a perovskite YTiO3(100) slab (Pnma, #62) (11.4 Å thick film) was studied in PBE, where its ⟨dNN⟩ equals 2.034 Å, its height difference between the highest and lowest nuclei in the film equals 10.30 Å and its shortest interatomic distance equals 1.849 Å.

a Ni2GeSi(100) slab (P2_1, #4) (9.3 Å thick film) was studied in PBE, where its ⟨dNN⟩ equals 2.353 Å, its height difference between the highest and lowest nuclei in the film equals 8.181 Å and its shortest interatomic distance equals 2.270 Å.

The (100) surface of Cd4ZnS2Se3 (Imm2) (8.3 Å film) was studied in PBEsol, where its ⟨dNN⟩ equals 2.442 Å, its height difference between the highest and lowest nuclei in the film equals 6.953 Å and its shortest interatomic distance equals 2.255 Å.

an antifluorite dimagnesium stannide(111) slab (Fm-3m, #225) (3.9 Å thick film) was studied in PBE, where its ⟨dNN⟩ equals 2.887 Å, its height difference between the highest and lowest nuclei in the film equals 1.558 Å and its shortest interatomic distance equals 2.887 Å.

An atomically thin sheet of indium(II) sulfide (C2/m, #12) (N = 3 layers) was studied in PBE+D3(BJ), where its ⟨dNN⟩ equals 2.556 Å, its vertical height h between the lowest and highest atoms equals 11.48 Å and its mean layer spacing equals 4.237 Å.

a TaSTe(001) slab (I-4m2, #119) (10.4 Å thick film) was studied in PBEsol, where its ⟨dNN⟩ equals 2.535 Å, its height difference between the highest and lowest nuclei in the film equals 9.146 Å and its shortest interatomic distance equals 2.344 Å.

The (100) surface plane of stishovite (silicon dioxide) (P4_2/mnm, #136) (12.6 Å thick film) was studied in r2SCAN, where its ⟨dNN⟩ equals 1.739 Å, its height difference between the highest and lowest nuclei in the film equals 12.25 Å and its shortest interatomic distance equals 1.683 Å.

a TaNbC2(110) slab (P4/mmm, #123) (8.9 Å thick film) was studied in PBEsol, where its ⟨dNN⟩ equals 2.127 Å, its height difference between the highest and lowest nuclei in the film equals 6.756 Å and its shortest interatomic distance equals 2.039 Å.

Within PBE, an IrCoGeSi(100) slab (P2_1, #4) (9.4 Å thick film) is found to have a ⟨dNN⟩ of 2.388 Å, a height difference between the highest and lowest nuclei in the film of 7.966 Å and a shortest interatomic distance of 2.343 Å.

Within PBEsol, a Zr2Ni2In(100) slab (P4/mbm, #127) (7.1 Å thick film) is found to have a ⟨dNN⟩ of 2.550 Å, a height difference between the highest and lowest nuclei in the film of 5.568 Å and a shortest interatomic distance of 2.446 Å.

Within PBE+D3(BJ), an atomically thin sheet of PTaC2 (P3m1, #156) (N = 2 layers) is found to have a ⟨dNN⟩ of 1.950 Å, a vertical height h between the lowest and highest atoms of 21.88 Å and a mean layer spacing of 12.56 Å.

a BaCuP(11-20) slab (P6_3/mmc, #194) (8.2 Å thick film) was studied in LDA, where its ⟨dNN⟩ equals 2.516 Å, its height difference between the highest and lowest nuclei in the film equals 6.514 Å and its shortest interatomic distance equals 2.203 Å.

an ilmenite-type nickel titanium oxide(0001) slab (9.0 Å thick film) was studied in PBEsol, where its ⟨dNN⟩ equals 1.840 Å, its height difference between the highest and lowest nuclei in the film equals 7.147 Å and its shortest interatomic distance equals 1.790 Å.

Within PBE, an atomically thin sheet of Pb4SO3 is found to have a ⟨dNN⟩ of 2.401 Å, a vertical height h between the lowest and highest atoms of 2.452 Å, a cell length a of 6.096 Å, an average bond length from O to its 4 closest atoms of 2.430 Å and an average bond length from S to its 4 closest atoms of 2.645 Å.

a CoAgCu2(11-20) slab (P-6m2, #187) (7.8 Å thick film) was studied in PBEsol, where its ⟨dNN⟩ equals 2.433 Å, its height difference between the highest and lowest nuclei in the film equals 7.153 Å and its shortest interatomic distance equals 2.223 Å.

Within r2SCAN, an IrGe(010) slab (Pnma, #62) (7.1 Å thick film) is found to have a ⟨dNN⟩ of 2.416 Å, a height difference between the highest and lowest nuclei in the film of 5.402 Å and a shortest interatomic distance of 2.402 Å.

A sheet of VAsO5 (Pmn21) (2 layers) was studied in PBE+D3(BJ), where its ⟨dNN⟩ equals 1.714 Å, its vertical height h between the lowest and highest atoms equals 10.12 Å and its mean layer spacing equals 4.924 Å.

An atomically thin sheet of CdTeMoO6 (P-42_1m, #113) (thickness 1 layer) was studied in rev-vdW-DF2, where its ⟨dNN⟩ equals 1.878 Å, its vertical height h between the lowest and highest atoms equals 7.874 Å and its cell length a equals 5.288 Å.

Within PBEsol, the (11-20) surface of LiVOS (R3m) (7.4 Å film) (remark: doubtful: the cells may differ in a second way, such as a distortion that only some of them made, so their differences needn't come from the stated change) is found to have a ⟨dNN⟩ of 1.961 Å, a height difference between the highest and lowest nuclei in the film of 7.678 Å and a shortest interatomic distance of 1.787 Å.

an aluminum orthophosphate(001) slab (P2_1, #4) (4.5 Å thick film) was studied in PBE, where its ⟨dNN⟩ equals 1.585 Å, its height difference between the highest and lowest nuclei in the film equals 2.429 Å and its shortest interatomic distance equals 1.540 Å.

a CaAg(100) slab (Cmcm, #63) (4.1 Å thick film) was studied in PBE, where its ⟨dNN⟩ equals 2.965 Å, its height difference between the highest and lowest nuclei in the film equals 2.182 Å and its shortest interatomic distance equals 2.864 Å.

A (10-10)-oriented film of aluminium (~7 Å thick, outermost Al replaced by Ni) was studied in PBE, where its ⟨dNN⟩ equals 2.514 Å, its vertical height h between the lowest and highest atoms equals 4.498 Å and its substituent–host nearest-neighbor distance in the film equals 2.380 Å.

Within PBEsol, a PdPb2(101) slab (I4/mcm, #140) (4.4 Å thick film) is found to have a ⟨dNN⟩ of 2.785 Å, a height difference between the highest and lowest nuclei in the film of 3.038 Å and a shortest interatomic distance of 2.769 Å.

a LiPt2Sn(10-10) slab (P6_3/mmc, #194) (11.7 Å thick film) was studied in PBE, where its ⟨dNN⟩ equals 2.674 Å, its height difference between the highest and lowest nuclei in the film equals 10.06 Å and its shortest interatomic distance equals 2.586 Å.